DFT results

LuF3 in P-3m1, (11-20) surface plane, 3.9 Å thick film
functional: HSE06@PBE
ionization potential: 11.76 eV

GeSi5 in I-4m2, (100) surface plane, H-capped slab of thickness 7.7 Å
functional: DFT-PBEsol
ionization potential: 4.66 eV

orthorhombic MgGeN2 in Pna21, (100) surface, 13.9 Å film
functional: DFT (LDA)
ionization potential: 4.94 eV

PbMgLi2 in P6_3/mmc, (0001) surface plane, 4.3 Å thick film
functional: DFT-PBE
ionization potential: 2.62 eV

ordered InP0.6As0.4 in R3m, (11-20) surface plane, 6.3 Å thick film
functional: DFT-PBEsol
ionization potential: 5.09 eV

ordered Ga0.2Al0.8P in Imm2, (100) surface plane, 5.8 Å thick film
functional: DFT (r2SCAN)
ionization potential: 5.74 eV

CoPAs2Cl2 in C2, nanosheet, 1-layer slab
functional: rev-vdW-DF2
ionization potential: 5.20 eV

InGa2PAs2 in I-4m2, (100) surface, 6.1 Å film
functional: DFT-PBE
ionization potential: 4.91 eV